Cu2NiO3 (P42/mmc)
functional: DFT (PBE)
lowest optical phonon at the zone centre (negative if imaginary): 28.49 cm⁻¹

RuAl2 (Fddd), -1% uniaxial strain along [100]
functional: DFT (PBEsol)
lowest optical phonon at the zone centre (negative if imaginary): 137.2 cm⁻¹

monoclinic ordered ZnSn0.5Si0.5O3 (P21/c, No. 14)
functional: SevenNet-0 (machine-learned potential)
lowest optical phonon at the zone centre (negative if imaginary): 28.21 cm⁻¹

Cd2AsI (P3m1)
functional: PBE+D3(BJ)
lowest optical phonon at the zone centre (negative if imaginary): 27.92 cm⁻¹

tetragonal TaWC2 (P4/mmm, No. 123)
functional: r2SCAN meta-GGA
lowest optical phonon at the zone centre (negative if imaginary): 112.3 cm⁻¹

hexagonal Ag2O (P-3m1), +3% biaxial strain in the (0001) plane
functional: r2SCAN meta-GGA
lowest optical phonon at the zone centre (negative if imaginary): 131.3 cm⁻¹

trigonal SbAlPAs (P3m1, No. 156)
functional: MACE-MPA-0 (machine-learned potential)
lowest optical phonon at the zone centre (negative if imaginary): 42.03 cm⁻¹

Cr3Si-type Nb3Sb
functional: DFT-LDA
lowest optical phonon at the zone centre (negative if imaginary): 114.5 cm⁻¹

tetragonal ordered Ge0.25Si0.75 (P-4m2, No. 115)
functional: GFN1-xTB (tight binding)
lowest optical phonon at the zone centre (negative if imaginary): 101.6 cm⁻¹

TiVMnRu (P4mm)
functional: PET-OMat-S (machine-learned potential)
lowest optical phonon at the zone centre (negative if imaginary): 152.4 cm⁻¹

cubic WSe3 (Pm-3m, No. 221)
functional: DFT (PBEsol)
lowest optical phonon at the zone centre (negative if imaginary): -41.98 cm⁻¹

cubic LaAlO3 (Pm-3m, No. 221), uniaxial ε_[111] = -4.5%, ε⊥ = 0
functional: DFT (PBEsol)
lowest optical phonon at the zone centre (negative if imaginary): 161.8 cm⁻¹

trigonal ZnSiN2 (P3m1, No. 156), under biaxial strain of +0.75% in the (0001) plane
functional: DFT (PBEsol)
lowest optical phonon at the zone centre (negative if imaginary): 170.0 cm⁻¹

cristobalite-type GeO2 (P41212, No. 92), under biaxial strain of +2.4% in the (001) plane
functional: DFT-LDA
lowest optical phonon at the zone centre (negative if imaginary): 71.46 cm⁻¹

trigonal ordered Sn0.25Si0.75 (P3m1, No. 156), in the GeSi3 lattice
functional: PET-OMat-S (machine-learned potential)
lowest optical phonon at the zone centre (negative if imaginary): 36.35 cm⁻¹

WO3 (Pm-3m), +1.5% biaxial strain in the (110) plane, other dimensions held
functional: rVV10
lowest optical phonon at the zone centre (negative if imaginary): -319.6 cm⁻¹

wurtzite BN, under biaxial strain of +0.75% in the (0001) plane
functional: PET-OMAD-S (machine-learned potential)
lowest optical phonon at the zone centre (negative if imaginary): 441.4 cm⁻¹

trigonal Se (P3121, No. 152)
functional: DFT (PBE)
lowest optical phonon at the zone centre (negative if imaginary): 91.07 cm⁻¹

trigonal ordered Mg0.5Cd0.5Se (P3m1, No. 156)
functional: vdW-DF-C09
lowest optical phonon at the zone centre (negative if imaginary): 45.73 cm⁻¹

HfNbMo2 (P2/m)
functional: PET-MAD-S 1.6 (machine-learned potential)
lowest optical phonon at the zone centre (negative if imaginary): 111.4 cm⁻¹

MgCdZn2O4 (Pm)
functional: MACE-MPA-0 (machine-learned potential)
lowest optical phonon at the zone centre (negative if imaginary): 67.85 cm⁻¹

SnO2 (P6222)
functional: DFT-LDA
lowest optical phonon at the zone centre (negative if imaginary): -88.84 cm⁻¹

trigonal ordered In0.5Al0.5BN2 (P3m1, No. 156)
functional: PET-OMAD-S (machine-learned potential)
lowest optical phonon at the zone centre (negative if imaginary): 103.0 cm⁻¹

orthorhombic Co7Cu3 (Amm2, No. 38)
functional: PET-OMat-S (machine-learned potential)
lowest optical phonon at the zone centre (negative if imaginary): 70.01 cm⁻¹

MgZnO2 (Cm), at 3 GPa
functional: MACE-MPA-0 (machine-learned potential)
lowest optical phonon at the zone centre (negative if imaginary): 107.1 cm⁻¹

Ge3Sn3N8 (R3)
functional: PET-OMat-S (machine-learned potential)
lowest optical phonon at the zone centre (negative if imaginary): 90.62 cm⁻¹

cubic ordered Si0.625Ge0.375 (P-43m, No. 215), 2 GPa
functional: Tersoff (force field)
lowest optical phonon at the zone centre (negative if imaginary): 178.8 cm⁻¹

tetragonal ordered PbS0.25Se0.75 (P4/mmm, No. 123), -1.5% uniaxial deformation along [001]
functional: PET-OMat-S (machine-learned potential)
lowest optical phonon at the zone centre (negative if imaginary): -41.17 cm⁻¹

trigonal Ag2CeAs2 (P-3m1, No. 164), under biaxial strain of -1% in the (10-10) plane
functional: PET-OMat-S+D3(BJ) (machine-learned potential)
lowest optical phonon at the zone centre (negative if imaginary): 79.48 cm⁻¹

wurtzite CuH, (10-10) biaxial strain, ε∥ = +2%, ε⊥ = 0
functional: DFT (PBE)
lowest optical phonon at the zone centre (negative if imaginary): 87.67 cm⁻¹

rhombohedral NaAgFBr (R3m, No. 160)
functional: PET-MAD-S 1.6 (machine-learned potential)
lowest optical phonon at the zone centre (negative if imaginary): 58.87 cm⁻¹

tetragonal Mg2ZnO3 (I4/mmm, No. 139), -0.8% uniaxial deformation along [100]
functional: rigid-ion Morse (force field)
lowest optical phonon at the zone centre (negative if imaginary): 169.4 cm⁻¹